Crystal & Symmetry & Case & Theory & Remark & Result \\
\hline
lone Na atom on a free-standing 1H-MoS$_2$ sheet, one layer thick, with Nb substituting for one Mo & - & - & rev-vdW-DF2 on r²SCAN+rVV10 geometries & not checked against measurements & through-plane migration barrier across the sheet from the landing site 9.35 eV \\
an adlayer of atomic H on Si-terminated TaSi2(10-12) & - & 1.53 nm² cell & RPBE//rev-vdW-DF2 & not checked against measurements; the surface itself rearranges; at best metastable in rev-vdW-DF2 & average formation energy per adsorbate at a coverage of 23.6 nm⁻², relative to gas-phase H$_2$ 0.07 eV \\
nitrogen substituting for oxygen in amorphous indium zinc oxide with In:Zn = 2:1 & - & site: O, original bonds: O–In 2.09 Å, O–In 2.09 Å, O–In 2.12 Å & DFT-r2SCAN & a learned potential made the glass; not checked against measurements, and a related check on crystals missed; a single hole may be bound too weakly; one site in one model; includes a lasting rearrangement of the glass & effective U parameter (correlation energy) 0.13 eV \\
a 5-atom Ru cluster on bare α-MoO3(010) & - & lowest form found, unreacted with the surface & DFT-PBEsol & the same calculation in r2SCAN+rVV10 missed its lab check; may include a change of the surface itself & energy gain per atom on clustering of isolated adatoms (positive if clustering is favorable) 0.89 eV; E$_f$/atom, referenced to the bulk metal 2.11 eV; cluster binding energy per atom with respect to atoms in vacuum (> 0 if bound) 5.66 eV; splitting energy into 3-atom + 2-atom adsorbed clusters 0.52 eV \\
Zr–Mo pair (neutral atoms, isolated) & - & ΔE = E$_{pair}$ − ΣE_atom, lowest electronic state identified & scalar-relativistic Hartree-Fock & not checked against measurements & interaction energy ΔE$_{int}$ at 1.3 Å 45.62 eV; interaction energy ΔE$_{int}$ at 1.4 Å 28.57 eV; interaction energy ΔE$_{int}$ at 1.5 Å 18.08 eV; interaction energy ΔE$_{int}$ at 1.6 Å 11.37 eV; interaction energy ΔE$_{int}$ at 1.8 Å 4.968 eV; interaction energy ΔE$_{int}$ at 2 Å 2.753 eV \\
hydroxylated MgO(111), with 13.1 bridging OH per nm² & - & etch step *Mg + *OH + HBr(g) → *Mg-Br + H2O(g) (HBr turning OH into H2O), periodic slab with a lateral area of 0.91 nm² & r²SCAN+rVV10 & - & d(Mg–Br) of the new bond in the product 2.96 Å \\
freestanding Hf$_{0.5}$Zr$_{0.5}$O$_2$ membrane with ($\bar{1}$01) faces and 8 cation layers, derived from the monoclinic P21/c polymorph & - & hafnium planes alternating with zirconium planes, each surface having 1 oxygen atom(s) per 35 Å² cell replaced with 2 fluorine atoms apiece & r²SCAN+rVV10 & not checked against measurements & E$_{surf}$ (mean of both faces, relative to the crystal and free HF and H2O at 0 K) 0.47 J/m^2; ΔE vs. bulk m-phase (P21/c) and free HF and H$_2$O at 0 K 128.7 meV per cation; formation energy of the F-substituted slab from the clean slab and HF with loss of H$_2$O, per O replaced by 2 F (negative if favourable) -2.745 eV; absolute vacuum-level difference between the two surfaces 0.00 eV; ΔIP vs. bare film (bulk VBM reference, mean of both surfaces) 1.96 eV \\
L12 LaPb3 & Pm-3m & - & RPBE + Boltzmann transport with electron-phonon scattering & the same calculation in r2SCAN missed its lab check on Hall coefficients for a constant mean free path; may not be converged & ordinary R$_H$ (295 K, B → 0) 0.022 ×10⁻¹⁰ m³/C \\
the gas-phase dissociation BH2(OSiMe3) → BH(OSiMe3) + H & - & - & CCSD(T)//ωB97X-D3(BJ) & not checked against measurements & energy required to break the bond at T = 0 K 4.35 eV \\
Si(110) slab with one H adsorbed on each Si atom of the top layer & - & AsH3 adsorbed, lateral cell area: 1.25 nm² & transition-state theory on HSE06-D3(BJ)//r²SCAN+rVV10 & not checked against measurements & log10 of the molecular desorption rate constant in s⁻¹ at 150 °C 12.4; log10 of the molecular desorption rate constant in s⁻¹ at 250 °C 12.7; log10 of the molecular desorption rate constant in s⁻¹ at 350 °C 12.9; log10 of the molecular desorption rate constant in s⁻¹ at 450 °C 13.0 \\
a-InGaZnO$_4$ (low density, 5.53 g/cc) & - & Ga atom (neighbours O at 1.83, 1.85 and 1.87 Å; H at 1.60 Å; nearest metal Zn at 2.89 Å; 1.6 Å from the defect) at an O vacancy holding one H (charge +1; as H on metal; the missing O was bonded to 1 In and 2 Ga; nearest metals Ga at 1.7 Å, In at 2.2 Å, Ga at 2.5 Å, Zn at 3.0 Å and Ga at 3.5 Å) & HSE06 on r²SCAN geometries & such values missed their lab check; a learned potential made the glass & quadrupole interaction constant C_Q of the ⁷¹Ga nucleus 13.8 MHz; η (EFG) 0.76 \\
gaseous ZnCp2 & - & name: bis(cyclopentadienyl)zinc & ωB97M-V without VV10//ωB97X-D3(BJ) & - & μ$_{tot}$ 1.68 D \\
TiO$_2$ in the rutile structure with Mg on 1 of the Ti sites and H on 2 of the interstitial sites in 16 formula units & - & stress-free P$\bar{1}$ cell, most stable ordering found, in the frame of the ideal rutile cell with a ≤ b & DFT (LDA) & not checked against measurements; the rutile cell can't hold a distortion that may lower it; functionals disagree on whether it's polar; undoped rutile TiO2 comes out much too soft; includes local shifts around the defects & ionic polarization P$_{ion}$ (nominal charges) 0.0 μC/cm² \\
gas-phase dissociation CF3C≡CH⁻ → CF3 + C2H⁻ & - & parent molecule: 3,3,3-trifluoropropyne & ωB97M-V//ωB97X-D3(BJ) & not checked against measurements; the ion is at best metastable & reaction energy for dissociation at 0 K 2.24 eV \\
amorphous HfO$_2$ with 6.7 OH/nm² & - & reaction O-H* + HfCp(NMe2)3 → O-Hf(C5H5)(NMe2)2* + HNMe2 (HfCp(NMe2)3 = (cyclopentadienyl)tris(dimethylamido)hafnium) at a full inhibitor layer of pivalic acid (bound by tBuCOOH + OH* → C5H9O2* + H2O; 3.3 per nm²), less one molecule per cell,, 1.19 nm² slab cell, gas phase at 10 Pa & transition-state theory on ωB97M-V//r²SCAN+rVV10 & not checked against measurements; one patch of a glass that a learned potential made; with estimated vibrations & log10 k$_{fwd}$ (k$_{fwd}$ in s⁻¹, adsorbed reactant) at 250 °C -12.3 \\
amorphous 1:3:2 indium-gallium-zinc oxide & - & In atom (with a share of the trapped electrons; neighbours O at 2.07, 2.11, 2.14 and 2.50 Å; nearest metal Ga at 2.78 Å; 1.57 Å from the defect) at an O vacancy (charge 0; the missing O was bonded to 2 In and 1 Ga; nearest metals In at 1.6 Å, Ga at 1.9 Å, In at 2.0 Å, Ga at 3.2 Å and Ga at 3.2 Å) & HSE06 ΔSCF on r²SCAN geometries & not checked against measurements; a learned potential made the glass & XPS chemical shift ΔE$_b$ of the In 3d level relative to its mean in the defect-free film -0.21 eV \\
VAl$_3$(101) surface & I4/mmm & outer planes as cut: Al/Al/Al/V at depths of 0.0/0.9/1.7/2.6 Å, axes: 3.8 × 3.8 × 8.3 Å & rev-vdW-DF2 & not checked against measurements & work function Φ 4.73 eV \\
bond scission of adsorbed CHCN that gives CH* and CN* on the Si-terminated (111) surface of NiSi$_2$ & - & - & harmonic transition-state theory on optB88-vdW//rev-vdW-DF2 & the same calculation in rev-vdW-DF2 missed its lab check on barriers & log10 k$_{fwd}$ (s⁻¹) at 200 °C -5.4; log10 k$_{fwd}$ (s⁻¹) at 300 °C -2.2; log10 k$_{fwd}$ (s⁻¹) at 400 °C 0.1; log₁₀(k_−1/s⁻¹), reverse step, per site with θ = 1 for each reacting adsorbate, T = 300 °C 3.4 \\
amorphous SiO$_2$ with 4.1 OH/nm² & - & HfCl4 adsorbed on a full inhibitor layer of HCOOH (bound by HCOOH + OH* → CHO2* + H2O; 4.1 per nm²), lateral cell area: 1.45 nm² & ωB97M-V//r²SCAN+rVV10 & not checked against measurements; one patch of a glass that a learned potential made; the slab has a lower form & molecular E$_{ads}$, negative for exothermic adsorption -1.39 eV \\
lanthanum-doped wurtzite Ga$_{0.75}$Sc$_{0.25}$N (8.33% of cation sites) & - & fully relaxed, single Ga$_{32}$Sc$_{12}$La$_4$N$_{48}$ SQS, single domain & DFT-PBEsol & the same calculation in r2SCAN+rVV10 missed its lab check & piezoelectric strain coefficient d$_{33}$ 15.0 pm/V; piezoelectric strain coefficient d$_{31}$ -5.8 pm/V; piezoelectric strain coefficient d$_{15}$ -6.0 pm/V; d$_{33,f}$ with in-plane substrate clamping, along c 8.98 pm/V \\
monoclinic (P21/c) Hf0.5Zr0.5O2 with Nd on 18.8% of the cation sites and compensating vacancies on 4.69% of the O sites & - & stress-free, one quasi-random Hf13Zr13Nd6O61 cell & DFT (LDA) & not checked against measurements; a more distorted form of the stress-free monoclinic phase is lower & shortest edge length of the pseudo-cubic unit cell 5.177 Å; median of the three pseudocubic lattice parameters 5.191 Å; longest pseudocubic axis 5.302 Å \\
the gas-phase dissociative electron attachment e⁻ + GaMe2(SiCl3) → GaMe2 + SiCl3⁻ & - & - & r²SCAN-D4//ωB97X-D3(BJ) & not checked against measurements & 0 K thermochemical limit for the reaction 0.22 eV \\
the intermediate in the aqueous cleavage of the Si-Cl bond of SiCl2(OH)-Cl by HF2⁻ & - & 3 further explicit waters, etchant at 1 mol/L, associative path; at this point: adduct & ωB97M-V/SMD//B3LYP-D4 & - & Wiberg bond order (WBO) of the silicon–chlorine bond to the leaving group 0.54; intrinsic atomic orbital (IAO) charge on the Si center 1.53 e; charge of the departing Cl atom in the intrinsic atomic orbital basis -0.54 e; new-bond Si–F Wiberg index 0.59 \\
SiCl(CH$_3$)$_2$* → Si(CH$_3$)$_2$* + Cl* on Co(0001) & - & - & harmonic transition-state theory on rev-vdW-DF2 & this method missed its lab check on barriers & log10 k$_{fwd}$ (s⁻¹) at 200 °C 12.1; log10 k$_{fwd}$ (s⁻¹) at 300 °C 12.1; log10 k$_{fwd}$ (s⁻¹) at 400 °C 12.2; log₁₀(k_−1/s⁻¹), reverse step, per site with θ = 1 for each reacting adsorbate, T = 300 °C 8.3 \\
t-phase ZrO$_2$ (space group P42/nmc) with 6.25 cation% Ti & - & in-plane lattice fixed to the polar phase's (001) plane at -1% biaxial strain, most stable orientation of this phase, one Zr$_{30}$Ti$_2$O$_{64}$ special quasirandom structure & r²SCAN+rVV10 & not checked against measurements & shortest edge length of the pseudo-cubic unit cell 4.990 Å; median of the three pseudocubic lattice parameters 5.095 Å; longest pseudocubic axis 5.212 Å \\
normal In-O bond near the interface of a-Al$_2$O$_3$ on a-InGaZnO$_4$ & - & 2.0 Å into the amorphous InGaZnO4 from interface 1, total charge 0, reaction: among the atoms of In-O + HF, a step that breaks In-O, In-O, In-O, In-O, Zn-O, O-Al and O-H and forms In-O, In-O, In-F, In-O, O-Al, O-Al and O-H & r²SCAN + transition-state theory with a kT/h prefactor & one path at one site in one model; a more direct path may be much lower; not checked against measurements & log10(k$_f$/s⁻¹) with zero-point energy correction at 125 °C 3.7; log10(k$_f$/s⁻¹) with zero-point energy correction at 400 °C 7.7; base-10 logarithm of the reverse rate constant (s⁻¹) including zero-point energy at 125 °C -3.1; base-10 logarithm of the reverse rate constant (s⁻¹) including zero-point energy at 400 °C 3.7 \\
CoSi growth by thermal ALD from the tetramethylethylenediamine complex Co(tmeda)Cl$_2$ followed by SiH$_3$N(CH$_3$)$_2$ on a CoSi(100) surface terminated by both Co and Si & - & doses: 10 Pa for 2 s then 100 Pa for 10 s, with 5 s purges, tmeda: tetramethylethylenediamine & a mean-field microkinetic model on rev-vdW-DF2 (worse than guessing on published processes) & this model missed its lab check; growth from the precursor alone may be false; the precursor already loosens a ligand as it lands; the model has no sink for the precursor's carbon, so any that stays limits growth; some by-products' volatility is assumed; self-limited growth, off the film's composition, with solid C favoured & net Co GPC at 200 °C 5.6 atoms/nm²; net Si GPC at 200 °C 11 atoms/nm² \\
amorphous In-Ga-Zn oxide (In:Ga:Zn = 4:2:3) & - & 24 Zn atoms, defect-free, quenched sample 3 & LAK on r²SCAN geometries & such values missed their lab check; a learned potential made the glass & average magnitude of the ⁶⁷Zn quadrupole coupling constant C_Q over all Zn atoms 24.3 MHz; mean zinc-67 quadrupolar coupling magnitude C_Q for the 19 atoms with 4 oxygen nearest neighbours 21.8 MHz; mean zinc-67 quadrupolar coupling magnitude C_Q for the 3 atoms with 5 oxygen nearest neighbours 22.4 MHz \\
gaseous Co(SiCl3)(CO)3 & - & name: tricarbonyl(trichlorosilyl)cobalt & ωB97M-V//ωB97X-D3(BJ) & not checked against measurements; the double hybrid and the other functionals disagree & vertical ionization potential 8.15 eV; IP_ad 7.28 eV; electron affinity (adiabatic) 2.84 eV; VDE (anion) 3.54 eV \\
gas-phase reaction TaCl4(OAc) → TaCl4 + OAc & - & - & ωB97M(2)//PBE0-D3(BJ) & not checked against measurements & ΔH$_{diss}$(298 K) of the bond 424.6 kJ mol⁻¹ \\
gaseous Pd(allyl)F & - & name: (allyl)fluoropalladium & binary-encounter-Bethe (BEB) theory on Hartree-Fock orbitals with an ωB97M-V threshold & not checked against measurements; Hartree-Fock's electronic state may differ from DFT's & 70 eV total electron ionisation (EI) cross-section 12.5 Å²; 100 eV total electron ionisation (EI) cross-section 12.7 Å²; 200 eV total electron ionisation (EI) cross-section 10.7 Å²; 500 eV total electron ionisation (EI) cross-section 6.68 Å²; 1000 eV total electron ionisation (EI) cross-section 4.15 Å² \\
Se(SiMe3)2 adsorbed on hydroxylated α-Al2O3(0001), with 15.3 bridging OH per nm² & - & not dissociated, surface concentration 0.73E14 cm-2 & rev-vdW-DF2//r²SCAN+rVV10 & not checked against measurements & energy of adsorption, negative when adsorption is favorable -0.80 eV \\